| Compound | Space group | Method | Result |
|---|---|---|---|
| NaLi2Bi | Fm-3m | DFT-r2SCAN | average volume per atom 21 Å3/atom |
| Na6I5Cl | C2/m | r2SCAN+rVV10 | Bader partial charge averaged over Na sites 0.87 e; Bader partial charge averaged over I sites -0.86 e; Bader partial charge averaged over Cl sites -0.91 e |
| CsPt2B2 | C2/m | DFT-r2SCAN | average Bader volume of Cs 40.2 Å³; average Bader volume of Pt 25.2 Å³; average Bader volume of B 10.2 Å³ |
| GaCrS3 | Pnma | DFT-r2SCAN | separation of the two highest valence bands in the VBM spin channel 0.03 eV |
| CdC2O4·3H2O | P-1 | r2SCAN+rVV10 | rigidity modulus 12.8 GPa; elastic modulus 33.9 GPa; Poisson's coefficient ν 0.32; calculated density 2.83 g/cm³; bulk modulus of elasticity 28.9 GPa; universal anisotropy index (5G_V/GR + KV/KR − 6) 2.2 |
| Li5Br4Cl | P3m1 | DFT-r2SCAN | ab-plane hole mass 2.0 mₑ |
| C20H14N6PdS4 | P-1 | r2SCAN+rVV10 | energy separation between the two highest valence bands 0.75 eV |
| SrVMoO6 | P1 | r2SCAN+U | CBM effective mass 6.30 mₑ |
| Cs3Ca2Br3Cl4 | Immm | r2SCAN+rVV10 | b-axis hole mass mh,b 1.7 mₑ |
| Y3Ga4Ge2 | P-62m | DFT-r2SCAN | Drude plasma frequency 2.90 eV; root-mean-square Fermi velocity 4.25 ×10⁵ m/s; bulk resistivity × electron mean free path 25.7 ×10⁻¹⁶ Ω m²; lowest free-carrier plasma energy 2.33 eV; maximum Drude plasma frequency 3.15 eV; ρλ along the most favorable axis 22.0 ×10⁻¹⁶ Ω m² |
| Ba3Te2O9 | P63/mmc | DFT-r2SCAN | energy separation between the two highest valence bands 0.00 eV |
| Cu8Sb | I4/mmm | DFT-r2SCAN | Cu-3d N(EF) per eV per Cu atom 0.10; Sb-5s N(EF) per eV per Sb atom 0.066; Sb-5p N(EF) per eV per Sb atom 0.51 |